Computed values

bare monoclinic HfO2(001), O atom (in O2; bonded to O, and to 2 Hf of the surface; O-O 1.40 Å, O-surface Hf 2.19 to 2.30 Å) of reacted O3 (split into O2 (on Hf) and O (on Hf and O)), coverage 0.95 per nm²; PBEsol ΔSCF on r2SCAN+rVV10 geometries (remark: not checked against measurements; the surface is metastable, as it has a lower form; other products may be lower; less sure, as electrons probably drifted into a level that the hole pulls down); core-level O 1s binding-energy shift (relative to O bonded to O in gaseous O3) -3.31 eV